| Compound | Space group | Case | Theory | Volume [Å³/atom] |
|---|---|---|---|---|
| Mn2CuSi (manganese copper silicide) | P4/mmm, tetragonal | - | DFT-PBEsol | 11.6 |
| Ga4In2N2SbAs3 | P1 | - | DFT-r2SCAN | 20.8 |
| CsVTe3 (cesium vanadium telluride) | C2221, orthorhombic | - | DFT-HSE06 | 35.4 |
| NiAu | P4/nmm | at 6 GPa | EAM (force field) | 13.5 |